[r²SCAN shifted to the HSE06 gap] Li5GeP3 (space group #14): refractive index at 589 nm for light polarized at 4° to a = 3.34, refractive index along the b axis at 589 nm = 3.36, n (λ = 589 nm, E nearly ⊥ ab) = 3.47
[r2SCAN meta-GGA] CaPdCuAl (space group #160): Pd 4d orbital occupancy per atom = 9.5, centroid of the occupied Pd 4d PDOS (E_F = 0) = -3.51 eV, Cu 3d orbital occupancy per atom = 9.8, centroid of the occupied Cu 3d PDOS (E_F = 0) = -3.13 eV, Al 3p orbital occupancy per atom = 2.7, centroid of the occupied Al 3p PDOS (E_F = 0) = -2.65 eV
[r2SCAN meta-GGA] Ca3Pt7B2 (space group #166) (remark: metallic, and in good metals electrons carry most of the heat): B/G ratio = 2.25, v_l = 4.42 km/s, transverse elastic wave velocity v_t = 2.33 km/s, average sound velocity = 2.61 km/s, Debye temperature T_D = 305 K, minimum phonon thermal conductivity = 0.78 W m-1 K-1
[r2SCAN meta-GGA] BaSr(CN2)Cl2 (space group Cm): density-of-states mass of conduction electrons = 0.51 mₑ, electron effective density of states (Nc) at 300 K = 9e+18 per cm³, energy difference between the first and second conduction bands = 0.46 eV, hole effective mass m_h* = 5.9 mₑ, valence band DOS mass = 10 mₑ, N_V (300 K) = 7.9e+20 per cm³
[r²SCAN+U+rVV10] K2MoO3(C2O4)·H2O (space group #14): bulk modulus of elasticity = 30.9 GPa
[r2SCAN meta-GGA] Ta6W (space group #148): g(E_F) = 1.04 per eV per atom
[r2SCAN meta-GGA] LaScCu3 (space group #63): bandwidth of hyperbolic dispersion = 0.00 eV, ⟨ε_2^inter⟩ (800–2500 nm) = 50
[r²SCAN + spin-orbit coupling] Na3Ca2RhO6 (space group #12): orbital magnetic moment of rhodium with spins along [0.96 0 1] = 0.107 μB, Rh orbital moment for magnetization along the b axis = 0.102 μB
[r2SCAN meta-GGA] Tb3NiSi2 (space group #62): bulk modulus K = 83 GPa
[r²SCAN+rVV10] C6H14F4HfN2O2 (space group #15): N 2p orbital occupancy per atom = 2.8, occupied N 2p band center relative to the valence band maximum = -3.87 eV, H 1s orbital occupancy per atom = 0.6, occupied H 1s band center relative to the valence band maximum = -4.42 eV, Hf 5d orbital occupancy per atom = 1.5, occupied Hf 5d band center relative to the valence band maximum = -3.77 eV
[HSE06 hybrid DFT] SiP2S6 (space group R3): calculated E_g (direct) = 2.81 eV, calculated band-gap energy (incl. SOC) = 2.55 eV
[r²SCAN+rVV10] Hf2SbTe2 (space group R-3m): interband imaginary permittivity ε″ at 3 eV = 14, interband imaginary permittivity ε″ at 5 eV = 9.3